Simulation summary

Crystal & Symmetry & Theory & Energy separation between the two highest valence bands [eV] \\
\hline
TlPSe2S & #71 & r2SCAN+rVV10 & 0.11 \\
Sc2TeO6 & #136 & DFT-r2SCAN & 0.25 \\